DFT results

YBi in Pm-3m, #221 | DFT (PBEsol) (remark: doubtful: the cell is unstable against strain in DFT) | elastic stiffness coefficient c11 48.45 GPa | elastic stiffness coefficient c12 67.18 GPa | elastic stiffness coefficient c44 -33.95 GPa
TiIrCoPt in F-43m, #216 | DFT (r2SCAN) (remark: doubtful: the cell is unstable against strain in DFT) | elastic stiffness coefficient c11 169.6 GPa | elastic stiffness coefficient c12 249.0 GPa | elastic stiffness coefficient c44 56.44 GPa
RbBrF6 in R-3m, #166, lattice fixed to that of CsBrF6 | DFT (PBEsol) | elastic stiffness coefficient c11 11.51 GPa | elastic stiffness coefficient c12 4.97 GPa | elastic stiffness coefficient c13 2.37 GPa | elastic stiffness coefficient c33 17.27 GPa | elastic stiffness coefficient c44 -0.89 GPa
LaPd3B in Pm-3m, #221 | HISS (remark: doubtful: the cell is unstable against strain in DFT) | elastic stiffness coefficient c11 156.6 GPa | elastic stiffness coefficient c12 125.7 GPa | elastic stiffness coefficient c44 -57.68 GPa
CdPbF6 in R-3, #148 | PET-MAD-S 1.6+D3(BJ) (machine-learned potential) (remark: doubtful: the cell is unstable against strain in DFT) | elastic stiffness coefficient c11 -0.86 GPa | elastic stiffness coefficient c12 158.0 GPa | elastic stiffness coefficient c13 45.23 GPa | elastic stiffness coefficient c33 113.0 GPa | elastic stiffness coefficient c44 -92.30 GPa
Ag5FCl4 in I4/mmm, #139 | GFN1-xTB (tight binding) | elastic stiffness coefficient c11 74.84 GPa | elastic stiffness coefficient c12 51.48 GPa | elastic stiffness coefficient c13 39.17 GPa | elastic stiffness coefficient c33 93.93 GPa | elastic stiffness coefficient c44 -10.93 GPa
HfScIr2 in Fm-3m, #225 | DFT (PBEsol) (remark: doubtful: the cell is unstable against strain in DFT) | elastic stiffness coefficient c11 148.9 GPa | elastic stiffness coefficient c12 225.3 GPa | elastic stiffness coefficient c44 84.49 GPa
PdInSn in R3m, #160 | SevenNet-0 (machine-learned potential) | elastic stiffness coefficient c11 42.26 GPa | elastic stiffness coefficient c12 54.90 GPa | elastic stiffness coefficient c13 56.92 GPa | elastic stiffness coefficient c33 110.3 GPa | elastic stiffness coefficient c44 -3.54 GPa
Ti2MoNi in P4/mmm, #123, lattice fixed to that of Ti2MoPd | DFT (r2SCAN) (remark: doubtful) | elastic stiffness coefficient c11 202.2 GPa | elastic stiffness coefficient c12 117.9 GPa
MnRh2Ga4 in P4/mmm, #123 | SevenNet-l3i5 (machine-learned potential) | elastic stiffness coefficient c11 168.0 GPa | elastic stiffness coefficient c12 91.75 GPa | elastic stiffness coefficient c13 113.1 GPa | elastic stiffness coefficient c33 154.0 GPa | elastic stiffness coefficient c44 24.89 GPa
CaSiN2 in P4/nmm, #129 | MACE-MPA-0 (machine-learned potential) (remark: doubtful: the cell is unstable against strain in DFT) | elastic stiffness coefficient c11 174.5 GPa | elastic stiffness coefficient c12 204.7 GPa | elastic stiffness coefficient c13 73.58 GPa | elastic stiffness coefficient c33 301.4 GPa | elastic stiffness coefficient c44 70.13 GPa
TiCoCuIr in F-43m, #216 | DFT (r2SCAN) (remark: doubtful: the cell is unstable against strain in DFT) | elastic stiffness coefficient c11 139.6 GPa | elastic stiffness coefficient c12 238.1 GPa | elastic stiffness coefficient c44 130.3 GPa
VIrCoGe in P4mm, #99 | DFT (r2SCAN) (remark: doubtful: the cell is unstable against strain in DFT) | elastic stiffness coefficient c11 174.0 GPa | elastic stiffness coefficient c12 304.4 GPa | elastic stiffness coefficient c13 152.1 GPa | elastic stiffness coefficient c33 411.9 GPa | elastic stiffness coefficient c44 48.56 GPa
CuCN2 in P63/mmc | DFT (r2SCAN) (remark: doubtful: the cell is unstable against strain in DFT) | elastic stiffness coefficient c11 69.35 GPa | elastic stiffness coefficient c12 150.9 GPa | elastic stiffness coefficient c13 93.38 GPa | elastic stiffness coefficient c33 372.3 GPa | elastic stiffness coefficient c44 15.81 GPa
SnSiP2 in I-42d | PET-MAD-S 1.6 (machine-learned potential) | elastic stiffness coefficient c11 103.3 GPa | elastic stiffness coefficient c12 55.69 GPa | elastic stiffness coefficient c13 31.71 GPa | elastic stiffness coefficient c33 49.89 GPa | elastic stiffness coefficient c44 21.34 GPa
CSe2 in P42/mnm, #136, at a pressure of 0.5 GPa | PBEsol+D3(BJ) | elastic stiffness coefficient c11 12.60 GPa | elastic stiffness coefficient c12 12.69 GPa | elastic stiffness coefficient c13 10.94 GPa | elastic stiffness coefficient c33 18.14 GPa | elastic stiffness coefficient c44 6.12 GPa